Crystal, System, Functional, Remark, Harmonic wavenumber [cm-1]
bare Ru(0001), "band of the Ti-Cl stretch of Cl bonded to Ti (mixed with the symmetric Ru-Ti stretch of Ti bonded to Cl and three Ru; one mode per cell) at the reacting site after the step TiCl2* → TiCl* + Cl* (earlier: TiCl4 dissociates at its bond to Cl, then the fragment gives Cl to the face), 1.0 nm² cell", GGA-PBEsol, such values missed their lab check in r2SCAN+rVV10; the product may have lower forms, 451